Calculated properties

Within PET-OMat-S (machine-learned potential), a neutral Sb interstitial in MnSb2Se4 in P-1 (28-atom cell, from the pure elements) (remark: not the ground state; doubtful: it includes the strain energy of another functional's geometry) is found to have a defect formation energy of 1.54 eV. A neutral aluminum vacancy defect (v_{Al}) in AlScInN3 in P3m1 (24-atom simulation cell, with respect to the elemental phases) was studied in DFT-PBE, where its defect formation energy equals 7.04 eV.